First-principles data

Fe2 Mn1 N1 Zn1 (P4/mmm, No. 123) was studied in hybrid DFT (HSE06), where its net spin moment equals 1.73 μ_B/atom.
iron metagermanate clinopyroxene(001) (C2/c, No. 15) (5.0 Å thick) was studied in DFT (PBEsol), where its net spin moment equals 0.80 μ_B/atom.
Within DFT (PBEsol), N5 Ti2 V2 Zr1(110) (I4/mmm, No. 139) (6.4 Å thick) is found to have a net spin moment of 0.12 μ_B/atom.
Within DFT (PBEsol), the (100) surface of Pd3Ni7 (C2/m) (19.1 Å film) is found to have a net spin moment of 0.59 μ_B/atom.